DFT results

Crystal, Space group, System, Method, Remark, Result
CeCoGe3, "I4mm, No. 107", "substitutional Zr on the Ce site (Zr(Ce)), 1 out of 5", hybrid DFT (HSE06), "doubtful: the cells may be in different spin or electronic states, so their differences needn't come from the stated change", DOS near E_F (about ±0.4 eV) 0.494 states/eV per atom
TiNi2Ga, P4/mmm, "neutral Ni-on-Ti antisite, 32-atom cell", HSE12s, -, DOS near E_F (about ±0.4 eV) 0.442 states/eV per atom
Ru3Ir2Cu2Al3, "P-1, No. 2", "neutral Ru-site vacancy (V(Ru)) (8-fold site), 30-site supercell", r²SCAN+D3(BJ), -, DOS near E_F (about ±0.4 eV) 0.806 states/eV per atom
orthorhombic LaTiO3, -, "substitutional Ru on the Ti site (Ru(Ti)), 1 out of 8", hybrid DFT (HSE06), doubtful: the cell isn't fully relaxed, DOS near E_F (about ±0.4 eV) 0.002 states/eV per atom; total magnetic moment per cell 4 μ_B; highest spin magnetic moment among all atomic sites 0.724 μ_B
TiCu2Al3, "Pm, No. 6", -, DFT (r2SCAN), -, DOS near E_F (about ±0.4 eV) 0.383 states/eV per atom
Cu4Zn3, "R-3, No. 148", "substitutional Al on the Zn site (Al(Zn)), with 16.7% aluminum", DFT (r2SCAN), -, DOS near E_F (about ±0.4 eV) 0.242 states/eV per atom
VSb2Se4, "P-1, No. 2", "substitutional W on the vanadium site (W(V)) (site 1 of 2), 1 out of 4", r²SCAN+rVV10, -, DOS near E_F (about ±0.4 eV) 0.332 states/eV per atom; spin polarization ratio near the Fermi energy 54.25 %; total magnetic moment per cell 6.986 μ_B; highest spin magnetic moment among all atomic sites 2.550 μ_B
Hf6O, "R-3, No. 148", -, hybrid DFT (HSE06), -, DOS near E_F (about ±0.4 eV) 0.344 states/eV per atom
MnFePd2PtNi3, "Pmmm, No. 47", -, SOGGA11, -, DOS near E_F (about ±0.4 eV) 0.853 states/eV per atom; spin polarization ratio near the Fermi energy -20.54 %; highest spin magnetic moment among all atomic sites 3.447 μ_B
La4SbP2Se, "P2/m, No. 10", "neutral Se antisite on the P site (Se(P)) (site 1 of 2), 32-site supercell", hybrid DFT (HSE06), -, DOS near E_F (about ±0.4 eV) 0.280 states/eV per atom
YMnCrSi2, I-4m2, "Cu substituting for Mn, 1 in 5", MS1, -, DOS near E_F (about ±0.4 eV) 0.416 states/eV per atom; spin polarization ratio near the Fermi energy -8.75 %; total magnetic moment per cell 2.694 μ_B; highest spin magnetic moment among all atomic sites 3.330 μ_B
Ti4AlSiC2, "P-6m2, No. 187", "neutral interstitial C (C(i)), 32-site supercell", HISS, -, DOS near E_F (about ±0.4 eV) 0.324 states/eV per atom
cubic BaFeO3, Pm-3m, "Ta substituting for Ba, 1 in 8", hybrid DFT (HSE06), -, DOS near E_F (about ±0.4 eV) 0.077 states/eV per atom; spin polarization ratio near the Fermi energy 99.97 %; highest spin magnetic moment among all atomic sites 3.849 μ_B
Ag3CuCo2Sn2, R-3m, "neutral Cu-on-Co antisite, 32-atom cell", DFT-PBEsol, -, DOS near E_F (about ±0.4 eV) 0.602 states/eV per atom; spin polarization ratio near the Fermi energy -3.84 %
NbW2S3Se3, P3m1, -, DFT (LDA), -, DOS near E_F (about ±0.4 eV) 0.264 states/eV per atom
W2Mo2P5As3, Cm, "neutral As vacancy (next to 2 Mo, 1 P and 1 W), 36-atom cell", hybrid DFT (HSE06), -, DOS near E_F (about ±0.4 eV) 0.243 states/eV per atom